Calculated properties

Q: What does r²SCAN give for LiAgB₂S₄ [I4̄]?
A: The calculated energy band gap is 2.35 eV.

Q: What does PBEsol+DMFT give for NaRuFeP2 [I-4m2]?
A: The calculated energy band gap is 0.00 eV.

Task: estimate the G0W0+BSE result for GaBN2 [P3m1].
Answer: n_BSE(589 nm) 2.240

Q: What does r²SCAN-L give for MoNi7 [Fm-3m] (-4.5% biaxial strain in the (001) plane)?
A: The near-E_F spin polarization is -25.97 % and the maximum atom-resolved spin moment is 0.647 μ_B.

Task: estimate the r²SCAN result for K₂SCl₄Br₂ [I4/mmm].
Answer: enthalpy of formation -1.10 eV atom⁻¹

Q: What does SCAN give for Ta₂Co₃Ir [R3̄m]?
A: The net magnetization is 0.72 μ_B/atom.

Q: What does r²SCAN+rVV10 give for Mo4SeTe7 [P3m1] (-1.2% biaxial strain in the (0001) plane) (remark: doubtful: two programs disagree under rev-vdW-DF2)?
A: The m_h* (harmonic average over directions) is 1.964 mₑ.

Q: What does PBEsol give for chalcopyrite CdSiAs₂ [I4̄2d] (ε_[001] = +2%, uniaxial)?
A: The volume per atom is 23.8 Å³/atom.